Calculated properties

Formula	Symmetry	System	Functional	Remark	Result
a-SiO₂/a-InGaZnO₄ stack	-	Si atom (bonded to 3 O at 1.58 to 1.69 Å and 1 F at 1.61 Å; bonded to the added F; 0.3 Å into the amorphous SiO2 from the interface) at an O vacancy with added H and F (charge +2; 0.3 Å into the amorphous InGaZnO4 from the interface) in a stack	r2SCAN ΔSCF on HSE06 geometries	atoms' shifts narrowly missed their lab check; one small model of the interface; includes a wider rearrangement of the stack; the frozen core made Si's shifts 12% too large in test molecules	Si 2p core-level shift with respect to the mean binding energy in the interior of a-SiO₂ without the defect 0.92 eV
0.25 ML O(fcc)/Ir(111)-(2×2)	-	Ge atom (bonded to 4 Cl, and to O of the surface) of intact adsorbed GeCl4, surface concentration Γ = 0.98 nm⁻²	r2SCAN ΔSCF on r2SCAN+rVV10 geometries	not checked against measurements; a 3p hole stands in for the 3d one; at best metastable, as a reacted form is lower	shift in Ge 3d5/2 core ionisation energy (binding energy plus adsorbate-free surface work function) relative to germanium attached to 4 Cl in GeCl₄ gas -2.94 eV; Ge 3d5/2 binding-energy shift excluding final-state relaxation, with the pre-adsorption surface work function added (reference: Ge bonded to 4 Cl in gas-phase GeCl₄) -0.15 eV; final-state (FS) term of the Ge 3d5/2 CLS (ref. Ge bound to 4 Cl in GeCl₄ gas, adsorbate-free surface WF added) -2.79 eV
amorphous GeSe2	-	one H2 molecule, at one cell's lowest site, centred 3.56 Å from the nearest atom of the undisturbed glass, closest contact H to Se 3.33 Å	rev-vdW-DF2 on r2SCAN+rVV10 geometries	not checked against measurements; a learned potential made the glass	dissolution energy (referenced to the free gas, negative if favorable) -0.15 eV
hydroxylated (1̄11)-oriented monoclinic ZrO₂ surface with 4.5 × 10¹⁴ bridging OH/cm²	-	band of the Hf-Cl stretch of Cl bonded to Hf (one mode per cell) at the reacting site after the step O-HfCl3* + H2O → O-HfCl2(OH)* + HCl (earlier: HfCl4 binds at O-H and loses Cl as HCl), supercell cross-section 1.3 nm²	rev-vdW-DF2	such values missed their lab check in r2SCAN+rVV10; the product may have lower forms; less sure, as it couples to atoms that were held	band position (harmonic approximation) 339 1/cm
amorphous InGaO_x (In/Ga = 1/2)	-	Ga atom (bonded to 4 O; 3.97 Å from the defect) at an O vacancy holding one H (charge +1; as H on metal; the missing O was bonded to 1 In and 2 Ga; nearest metals Ga at 1.7 Å, In at 2.2 Å, Ga at 2.4 Å, In at 3.2 Å and Ga at 3.6 Å)	LAK on r2SCAN geometries	such values missed their lab check; a learned potential made the glass	⁷¹Ga quadrupolar coupling constant C_Q -18.3 MHz
CH₃CH₂OH* → CH₂CH₂OH* + H*, Ru(0001), 1.9 chd nm⁻² precoverage	-	1.59 nm² cell, chd: 1,3-cyclohexadiene	rev-vdW-DF2	this method missed its lab check on clean surfaces' barriers	forward barrier E_a,fwd, referenced to the adsorbed reactant 0.76 eV; reverse activation barrier from the separately adsorbed products 0.90 eV
m-HfO₂(001), bare and reconstructed, then with O replaced by 2 Cl at 0.9 per nm²	-	recoil ejection of HfCl from the surface, center-of-mass impulse on HfCl along the outward normal, with its Hf atom 1.77 Å below the highest atom and 4 Hf-O bonds to the substrate, cell area 1.06 nm², T = 0 K	PBEsol on r2SCAN geometries	not checked against measurements	ΔE for removal of neutral HfCl to infinity (all atoms frozen) 18.76 eV
amorphous SiO₂ with 4.1 OH groups/nm²	-	surface Si atom (bonded to 3 O, and to O of the adsorbate; 1.7 Å below the adsorbate-free surface's top heavy atom) beside intact adsorbed OH, surface concentration Γ = 0.69 nm⁻²	HSE06 ΔSCF on r2SCAN+rVV10 geometries	its lab check passed, but had no case like this; one small patch, and a learned potential made the glass; the surface is metastable, as it has a lower form; a bond of the surface opens	Si 2p3/2 core ionization energy (relative to the vacuum level of the surface with no adsorbate, calibrated using one experimental peak) 108.34 eV; Si 2p3/2 relative binding energy (substrate line set to zero) -0.57 eV
reaction Cu(P(CH3)3)Cp(g) + 1/2 H2(g) → Cu(s) + CpH(g) + P(CH3)3(g)	-	-	optB88-vdW//rev-vdW-DF2	this method missed its lab check, putting depositions too far uphill	reaction energy (electronic) -0.38 eV; reaction Gibbs energy at 200 °C with all gaseous species at partial pressures of 1 bar -0.68 eV; reaction Gibbs energy at 300 °C with all gaseous species at partial pressures of 1 bar -0.75 eV; reaction Gibbs energy at 400 °C with all gaseous species at partial pressures of 1 bar -0.81 eV
gaseous ZnH(SH)	-	name: hydrido(sulfanyl)zinc	G0W0@ωB97X-D3(BJ)//ωB97X-D3(BJ)	-	ionisation energy of occupied level 1, counted from the highest, degenerate levels grouped 9.8 eV
wurtzite AlN with Be on 4.17% of the cation sites and Ti on 4.17% of the cation sites	-	stress-free, one quasi-random Al44Be2Ti2N48 cell, uniform polarization reversal through the layered hexagonal structure	r2SCAN+rVV10	-	volume per cation site at the transition state 19.50 Å3; saddle-point c/a ratio 1.296; calculated band gap (at the transition state) 2.09 eV
bcc Mo Σ5 (310)[001] symmetrical tilt grain boundary with Br impurity	-	lowest-energy interstitial site, one solute atom per 0.78 nm²	r2SCAN	this method missed its lab check	energy of the segregated solute minus that of the solute on a substitutional site in bulk Mo -0.51 eV
amorphous Al₂O₃ with 7.2 OH groups/nm²	-	surface Al atom (bonded to 4 O, and to N of the adsorbate; 1.8 Å below the adsorbate-free surface's top heavy atom) beside intact adsorbed Hf(NEtMe)4, surface concentration Γ = 0.45 nm⁻²	PBEsol ΔSCF on r2SCAN+rVV10 geometries	its lab check passed, but had no case like this; one small patch, and a learned potential made the glass; the surface is metastable, as it has a lower form; at best metastable, as a reacted form is lower	Al 2p3/2 relative binding energy (substrate line set to zero) 0.19 eV
4H-SiC	P63mc	P on Si's site next to vanadium (V, which isn't a vacancy) on Si's site, 4H polytype, charge +1, spin 1/2, on the quasi-cubic site of Si and the quasi-cubic site of Si, about C1 symmetry, nucleus: C with 3 Si at 1.87 to 1.88 Å and 1 V at 1.98 Å, 1.98 Å from the atom with the most spin	HSE06	-	A_iso(¹³C) -20.0 MHz; anisotropic ¹³C HFC A_aniso (A∥ = A_iso + 2A_aniso) 0.97 MHz; net spin within the atom's Voronoi cell -0.013 electrons; N_s↑ − N_s↓ in the atom's PAW sphere -0.003 electrons; PAW-sphere p spin population of the atom -0.018 electrons
reaction C2* → 2 C* on Al/Co-terminated CoAl(110) precovered with 14.3 Al per nm²	-	cell cross-section 0.91 nm^2	optB88-vdW//rev-vdW-DF2	the same calculation in rev-vdW-DF2 missed its lab check on clean surfaces' barriers; the barrier may be too high, as the path starts above the reactants' lowest state; the surface itself rearranges	TS energy shift, covered minus clean surface, gas-referenced -0.13 eV
intermediate of the gas-phase ligand exchange Ru(dmpd)2 + AlCl3 → Ru(dmpd)Cl + Al(dmpd)Cl2	-	singlet, with both the old and the new bonds; dmpd: 2,4-dimethylpentadienyl	PBE0-D3(BJ)//ωB97X-D3(BJ)	not checked against measurements	ΔH(298 K) relative to separated reactants -74.5 kJ mol⁻¹